PBEsol run on Mg4GeSiO8 in F-43m finished: formation energy = -2.61 eV per atom
PBEsol run on Fe3CoNi in R3m, at 1.5 GPa (remark: doubtful) finished: net spin moment = 1.60 μ_B/atom
GFN1-xTB (tight binding) run on Co3NiSi8 in Cmmm, (001)-plane biaxial strain: +1% finished: E_strain = 1.248 meV per atom, half-trace of the in-plane stress tensor (compression negative) = 1.513 GPa
PBE run on TiRuNiGa in P4mm (remark: doubtful) finished: Fermi-surface average of v_F = 3.624 10⁵ m/s
PET-OMat-S (machine-learned potential) run on ZrTaN2 in P-3m1 finished: wavenumber of the lowest-lying optical phonon at the Brillouin zone centre (negative if imaginary) = 120.4 cm-1
PBE run on FeB in Pnma, +1% uniaxial deformation along [001] finished: net spin moment = 0.56 μ_B/atom [measured: unstrained FeB (Pnma): saturation moment per atom = 0.56 μB (extrapolated to 0 K)]
GW (G0W0 from PBE) run on wurtzite AlN in P63mc, -4.5% biaxial strain in the (11-20) plane, other dimensions held finished: theoretical E_g (direct) = 6.419 eV [measured: unstrained AlN (2H, P63mc): band gap = 6.2 eV (direct)]
PBE run on ordered Sn0.1Si0.4Ge0.5 in I-4m2, -3.6% biaxial strain parallel to (001), zero out-of-plane strain finished: wavenumber of the lowest-lying optical phonon at the Brillouin zone centre (negative if imaginary) = 44.24 cm-1